Simulation summary

Calculations on AgCdAlTe3 in Cm with PBEsol yield a calculated largest Eg near the Fermi energy of 0.455 eV and a calculated HOMO-LUMO gap of 0.455 eV.
With LDA, we obtain for a silver dopant on a cadmium site (Ag_Cd) (next to 1 S and 3 Te) in Cd3STe2 in P3m1 (8.33% Ag-doped) (remark: doubtful: the moment doesn't fit the electron count, so bands are partly filled on this k-mesh) a M_tot per cell of 0.538 μB and a maximum local spin moment of 0.114 μB.
With r²SCAN+D3(BJ), we obtain for a substitutional silver impurity (Ag_Mg) in α-magnesium (1 out of 36) (remark: doubtful: it includes the strain energy of another functional's geometry) a substitution energy E_sub of -0.23 eV.
Calculations on the (100) facet of iridium tetrafluoride (IrF4) in Fdd2 (7.0 Å thick layer) with HSE06 yield a calculated Eg of 0.55 eV.
Calculations on neutral germanium on the gold site (Ge_Au) (5-fold site) in Sr2Au3Sn4Ge in P-4m2 (supercell of 30 atoms) with HSE06 yield a D(E) averaged from about 0.4 eV below to about 0.4 eV above EF of 0.281 states/eV per atom.
With HSE06, we obtain for the (110) surface of Hf2AgCu in P4mm (11.7 Å film) a vacuum work function of 4.33 eV.
Calculations on the (110) surface of CaLa4Au5 in P4/mmm (10.4 Å film) with HSE06 yield a D(E) averaged from about 0.2 eV below to about 0.2 eV above EF of 0.663 states/eV per atom.
Calculations on a copper dopant on an iron site (Cu_Fe) (next to 8 Fe) in Fe3Ge in Fm-3m (4.17% Cu-doped) with PBEsol yield a D(E) averaged from about 0.4 eV below to about 0.4 eV above EF of 0.866 states/eV per atom, a spin polarisation near the Fermi level of -8.70 %, a M_tot per cell of 38.88 μB and a maximum local spin moment of 2.584 μB.